With HSE06-D3(BJ)//r2SCAN+rVV10, we obtain for the reaction O-H* + Hf(OtBu)4 → O-Hf(OtBu)3* + tBuOH (Hf(OtBu)4 = tetrakis(tert-butoxo)hafnium) at a full inhibitor layer of acetic acid (bound by AcOH + OH* → C2H3O2* + H2O; 6.7 per nm²), less one molecule per cell, on amorphous HfO₂ with 6.7×10¹⁴ OH/cm² (1.19 nm² of surface per supercell) (remark: not checked against measurements; a higher saddle may lie on the way; a surface atom is drawn up, over an unknown barrier; an unconfirmed saddle; crowded by its periodic images; one patch of a glass that a learned potential made) an E_a from the adsorbed state of 1.43 eV.
With r2SCAN+rVV10, we obtain for a single Co adatom on Mo(110) with In in a quarter of its top layer (remark: this method missed its lab check on metal adatoms; the added element's arrangement is assumed) an adatom adsorption energy E_ads (gas-phase atom as zero, negative if bound) of -4.051 eV.
Calculations on Nb at the In position in indium(III) phosphide with r2SCAN+rVV10 yield a Nb–P nearest-neighbour bond length for charge +2 of 2.41 Å, a Nb off-site displacement, q = +2 of 0.06 Å, a Nb–P nearest-neighbour bond length for charge +1 of 2.45 Å, a Nb off-site displacement, q = +1 of 0.06 Å, a Nb–P nearest-neighbour bond length for charge 0 of 2.47 Å and a Nb off-site displacement, q = 0 of 0.05 Å.
With rev-vdW-DF2//r2SCAN+rVV10, we obtain for SiH4 adsorbed on zinc-blende ZnS(110), with one H2S for each top Zn, a third of them split into SH and H (coverage 0.82 per nm², intact) (remark: not checked against measurements; the surface is metastable, as it has a lower form) a ΔE_ads (negative means binding) of -0.24 eV.
Calculations on the reaction O(surface) + F2(g) → 2 F(surface) + 1/2 O2(g) on initially bare monoclinic ZrO2(-111), after replacing 0.8 O per nm² by 2 F each (1.33 nm² cell) with RPBE//r2SCAN+rVV10 (remark: not checked against measurements) yield an avg. reaction energy, zero to current coverage of -4.92 eV.
Calculations on BuPO3H2 adsorbed on amorphous SiO2 with 2.1 OSiMe3 and 2.1 OH per nm² (undissociated, 0.69 molecules/nm²) with ωB97M-V//r2SCAN+rVV10 (remark: not checked against measurements; one small patch, and a learned potential made the glass; the surface is metastable, as it has a lower form) yield a ΔE_ads (negative means binding) of -1.46 eV.
Calculations on an O atom (bonded to 1 In, 1 Ga and 1 Zn; 3.53 Å from the defect) at interstitial H (charge -1; as H on metal; nearest metals Zn at 1.6 Å, Zn at 1.8 Å, In at 2.7 Å, In at 2.7 Å and Zn at 3.2 Å) in non-crystalline InGaZnO₄ with LAK on r2SCAN geometries (remark: such values missed their lab check; a learned potential made the glass; usually not the lowest form at this charge; includes a lasting rearrangement of the glass; the sign means little, as η is near 1) yield a ¹⁷O quadrupolar coupling constant C_Q of 3.69 MHz.
Calculations on adsorbed CH₃CH₂O on W(110) with rev-vdW-DF2 (remark: this method missed its lab check) yield a ΔE_f (vs. CH₄(g), H₂O(g), H₂(g)) of -0.09 eV.
With hybrid DFT (HSE06), we obtain for As at the O position in alpha-gallia an As–O nearest-neighbour bond length for charge +7 of 1.71 Å, an As off-site displacement, q = +7 of 2.31 Å, an As–O nearest-neighbour bond length for charge +5 of 1.71 Å, an As off-site displacement, q = +5 of 1.19 Å, an As–O nearest-neighbour bond length for charge +4 of 1.76 Å and an As off-site displacement, q = +4 of 1.26 Å.
Calculations on the H interstitial paired with Sc at the Si position in 4H-silicon carbide (4H polytype, charge 0, Cs symmetry, local vibrational mode: the 4th highest of 4, mostly of atoms other than the defect's H, in a phonon gap) with DFT (r2SCAN) (remark: its lab check passed, but had no case like this) yield a wave number within the harmonic approximation of 654 1/cm.
With optB88-vdW//r2SCAN+rVV10, we obtain for MoCl5 adsorbed on a full inhibitor layer of aniline (bound by aniline → C6H6N* + ½ H2; 4.3 per nm²) on clean (110) surface of NiAl (0.92 nm² of surface per supercell) (remark: not checked against measurements; the adsorbed precursor is ionized, so this holds only at about one per cell) a ΔE_ads for the molecularly adsorbed state (negative = stable) of -0.91 eV.
With r2SCAN+rVV10//rev-vdW-DF2, we obtain for nickel monoxide (R3̄m) (remark: open d shells are described poorly without a U; only collinear orders in a small cell were searched) a total magnetic moment per formula unit of 0.00 Bohr magnetons and a site magnetic moment (max.) of 1.56 Bohr magnetons. In the lab, NiO (R-3m) shows an ordered moment of 2 μB (rhombohedral, for Ni, neutron diffraction).
Calculations on gaseous ZnEt(NHMe) (name: ethyl(methylamido)zinc) with PBE0-D3(BJ)//ωB97X-D3(BJ) (remark: not checked against measurements) yield an IP_vert of 7.87 eV and an adiabatic ionization energy of 7.63 eV.
Calculations on the reaction cymene* → cyclo[C(C(CH3)2)CHCHC(CH3)CHCH]* + H* on Ru(0001) (cymene: p-cymene) with harmonic transition-state theory on RPBE//rev-vdW-DF2 yield a log10(k_f/s⁻¹) at 200 °C of 11.1, a log10(k_f/s⁻¹) at 300 °C of 11.4, a log10(k_f/s⁻¹) at 400 °C of 11.7, a log10 of the reverse rate coefficient in s⁻¹ per surface site at 300 °C, for unit coverages of the reacting species of 7.5 and a log10 of the reactive sticking coefficient at 300 °C of -6.7.
With a mean-field microkinetic model on rev-vdW-DF2 (worse than guessing on published processes), we obtain for thermal Ir ALD (substrate: Ir(111), pulse order: Ir(C₂H₄)₂(acac), O₂, NH₃) (doses: 10 Pa for 2 s then 100 Pa for 10 s then 100 Pa for 10 s, with 5 s purges, acac: acetylacetonate) (remark: this model missed its lab check; the model has no sink for the precursor's carbon, so any that stays limits growth; no sign that the precursor is stable; rests on which adsorbates are assumed to crowd each other; the precursor may go on decomposing, so the real window may end far lower; the film may be impure; near this end, the outcome rests on a by-product's vapour pressure, which is very unsure) an upper temperature limit of the ALD window (scanned from 50 to 400 °C) of 350 °C.
With DFT (PBEsol), we obtain for the band of the Si-N stretch of NH bonded to Hf and Si (one mode per cell) at the reacting site after the step N-H* + HfCl4 → N-HfCl3* + HCl on (NH₂ + H)/Si(100)-(2×1) with one pair on every dimer and all pairs oriented alike along the row (computational cell 1.2 nm² in area) (remark: the product may have lower forms) a mean internuclear distance r of the bonds taking part in the stretch of 1.742 Å.
With DFT (PBEsol), we obtain for HfReSi (hafnium rhenium silicide) (P6̄2m) (geometry optimized at the r²SCAN level) a Fermi velocity averaged over the Fermi surface of 3.85 ×10⁵ m/s.
Calculations on gaseous 4-MeC6H4NH2 (name: 4-methylaniline) with r2SCAN-D4//ωB97X-D3(BJ) (remark: this method's mean absolute error is over its lab check's limit) yield an IP_vert of 7.47 eV.
Calculations on the Be + Cr system (two neutral atoms in free space) (lowest potential curve found, separated-atom asymptote set to zero) with scalar-relativistic CCSD(T) (remark: not checked against measurements) yield an interaction energy ΔE_int at 0.7 Å of 84.99 eV, an interaction energy ΔE_int at 0.8 Å of 50.10 eV, an interaction energy ΔE_int at 0.9 Å of 30.27 eV, an interaction energy ΔE_int at 1 Å of 19.26 eV, an interaction energy ΔE_int at 1.1 Å of 13.22 eV and an interaction energy ΔE_int at 1.2 Å of 9.449 eV.
With transition-state theory on rev-vdW-DF2//r2SCAN+rVV10, we obtain for the reaction [C4H9S]* + Ru(EtCp)2 → EtCp* + [C4H9S]Ru(EtCp) (Ru(EtCp)2 = bis(ethylcyclopentadienyl)ruthenium) at a full inhibitor layer of butanethiol (bound by BuSH + OH* → C4H9S* + H2O; 5.7 per nm²) on model of the native oxide film on cobalt, wurtzite CoO(0001) with bridging OH at a surface density of 5.7 nm⁻² (1.40 nm² periodic slab, gas held at 10 Pa) (remark: not checked against measurements; a structure isn't fully relaxed; from a constrained structure, not a true saddle; this method nearly closes the oxide's gap; with estimated vibrations) a log10 of the first-order rate constant for reaction of the adsorbed species, in s⁻¹, at 250 °C of -81.0.
With HSE06 on r2SCAN geometries, we obtain for a Zn atom (with a share of the trapped electrons; neighbours O at 1.98, 1.99 and 2.06 Å; nearest metal Zn at 2.51 Å; 1.91 Å from the defect) at an O vacancy (charge 0; the missing O was bonded to 4 Zn; nearest metals Zn at 1.5 Å, Zn at 1.9 Å, Zn at 2.2 Å, Zn at 2.3 Å and Zn at 3.3 Å) in amorphous In-Zn mixed oxide with a molar In-to-Zn ratio of 1:3 (remark: such values missed their lab check; a learned potential made the glass; includes a lasting rearrangement of the glass) a ⁶⁷Zn quadrupolar coupling constant C_Q of 18.2 MHz and an EFG asymmetry parameter η of 0.36.
Calculations on the H interstitial in indium(III) antimonide with r2SCAN+rVV10 with HSE06 band edges (remark: this method missed its lab check) yield an upper limit of the stable charge-state range of 1 e and a lowest stable net charge of 0.00 e.
Calculations on an In atom (bonded to 4 O; to 6 O without the defect; 2.49 Å from the defect) at an O vacancy holding one H (charge +1; as H on metal; the missing O was bonded to 4 In; nearest metals In at 1.9 Å, In at 2.2 Å, In at 2.5 Å, Zn at 2.9 Å and In at 2.9 Å) in amorphous In-Zn mixed oxide with a molar In-to-Zn ratio of 1:2 with LAK on r2SCAN geometries (remark: such values missed their lab check, which had only other elements; a learned potential made the glass) yield a nuclear quadrupole interaction constant C_Q(¹¹⁵In) of -245 MHz.
Calculations on tantalum mononitride (P6̄m2) (WC-type crystal, [101̄1] tensile test, cell otherwise free to relax) with DFT (r2SCAN) yield a stiffness of the softest long-wavelength acoustic mode at a tensile strain of 10% of 57.7 GPa.